compound; symmetry; case; method; remark; result
amorphous In₂O₃; -; "O atom (bonded to 4 In; 3.28 Å from the defect) at an O vacancy holding one H (charge +1; as H on metal; the missing O was bonded to 3 In; nearest metals In at 2.3 Å, In at 2.7 Å, In at 2.8 Å, In at 2.8 Å and In at 3.6 Å)"; DFT-r2SCAN; "such values missed their lab check; a learned potential made the glass"; "quadrupole coupling C_Q of ¹⁷O -2.19 MHz; field-gradient asymmetry η 0.31"
monoclinic HfO2; P21/c; interstitial C, charge +1, spin 1/2, about C1 symmetry, nucleus: Hf with 7 O at 2.05 to 2.34 Å and 1 C at 2.32 Å, 2.32 Å from the atom with the most spin; PBEsol on HSE06 geometries; the isotropic part lacks core polarization; "isotropic ¹⁷⁷Hf hyperfine coupling a -13.9 MHz; axial ¹⁷⁷Hf hyperfine coupling b (A∥ = a + 2b) -0.49 MHz"
bare Mo(110) substrate; -; ordered monolayer of the amine C4H11N (R-NH2 → RNH2*, R = butyl), 3.58 molecules per nm², 1 per cell; optB88-vdW on rev-vdW-DF2 geometries; "not checked against measurements; noisy by about 0.05 eV"; work function of the uncoated surface 4.85 eV
a-Al₂O₃/a-In₃GaZn₂O₈ stack; -; "O atom (bonded to 1 Zn at 1.98 Å and 3 In at 2.08 to 2.16 Å; 6.6 Å into the amorphous In3GaZn2O8 from the interface) in a stack"; HSE06 ΔSCF; "atoms' shifts narrowly missed their lab check; one small model of the interface"; core-level O 1s binding-energy shift (relative to the mean line inside the amorphous In3GaZn2O8) 0.02 eV
Co₂Al₅; P6₃/mmc; -; r²SCAN+rVV10//rev-vdW-DF2; -; harmonic enthalpy of formation at 298 K -0.406 eV/atom
a-SiO₂ with a surface OH coverage of 4.1 per nm²; -; "reaction [C4H9O3P]H* + Ru(EtCp)(dmpd) → [C4H9O3P]Ru(EtCp)* + Hdmpd (Ru(EtCp)(dmpd) = (2,4-dimethylpentadienyl)(ethylcyclopentadienyl)ruthenium) at a full inhibitor layer of butylphosphonic acid (bound by BuPO3H2 + OH* → PC4H10O3* + H2O; 3.4 per nm²), less one molecule per cell,, 1.45 nm² cell"; rev-vdW-DF2//r²SCAN+rVV10; "not checked against measurements; from a constrained structure, not a true saddle; one patch of a glass that a learned potential made; the slab has a lower form"; "transition-state energy (relative to the separated reactants) 0.16 eV; activation barrier (from the adsorbed state) 1.04 eV"
Sc-doped InAs (F-43m, 6.25% of In sites substituted, 1.1×10²¹ cm⁻³); -; periodic array of neutral dopants, at the undoped r2SCAN+rVV10 lattice, no spin-orbit coupling; TASK on r²SCAN geometries; the same calculation in HSE06 missed its lab check; theoretical change in the band gap on doping (between the host-like band edges) 0.382 eV
niobium(IV) carbide (NbC); Fm-3m; H trapped at a vacancy of Nb, H next to 1 C; DFT-r2SCAN; -; "Bader charge of H 0.08 e; Bader volume of H 3.5 Å³"
isolated neutral Nb–In atom pair; -; lowest electronic state found; scalar-relativistic r²SCAN; -; "energy of the next electron configuration found above the lowest (1 Å apart) 0.01 eV; energy of the next electron configuration found above the lowest (1.1 Å apart) 0.01 eV; energy of the next electron configuration found above the lowest (1.2 Å apart) 0.02 eV; energy of the next electron configuration found above the lowest (1.3 Å apart) 0.14 eV; energy of the next electron configuration found above the lowest (1.4 Å apart) 0.11 eV; energy of the next electron configuration found above the lowest (1.5 Å apart) 0.02 eV"
fluorinated α-Al2O3(1-102), with 8.2 terminal F and 8.2 bridging F per nm²; -; "surface Al atom (bonded to 5 O and F; 3.2 Å below the surface's top heavy atom; one of 10 alike)"; r²SCAN ΔSCF on r²SCAN+rVV10 geometries; "its lab check passed, but had no case like this; the surface is metastable, as it has a lower form"; "core-level Al 2p3/2 binding-energy shift (relative to the substrate's own line) 0.30 eV; initial-state part of the Al 2p3/2 shift (relative to the substrate's own line) 0.15 eV; final-state (screening) part of the Al 2p3/2 shift (relative to the substrate's own line) 0.15 eV"
amorphous multicomponent oxide with In, Ga and Zn cations in a mole ratio of 2:1:2; -; O atom (neighbours Ga at 1.88 Å (which has 4 O), Ga at 1.89 Å (4 O), Zn at 1.99 Å (4 O)), defect-free, quenched sample 1, 1 eV broadening, energy scale calibrated to ZnO's measured peak; LAK with a full core hole on r²SCAN geometries; "such values missed their lab check; a learned potential made the glass"; "onset of the O K-edge absorption (where the cross-section reaches 0.25 Mb) 532.79 eV; centroid of the O K-edge absorption (over 528 to 548 eV) 538.40 eV; peak energy of the O K-edge absorption (1st of 3 peaks) 534.8 eV; peak energy of the O K-edge absorption (2nd of 3 peaks) 536.9 eV; peak energy of the O K-edge absorption (3rd of 3 peaks) 543.9 eV"
clean copper (100) surface; -; reaction HfCl4 → HfCl3* + Cl*, 1.01 nm² cell; r²SCAN+rVV10; not checked against measurements; reaction energy (from the separated reactants to the adsorbed products) -1.44 eV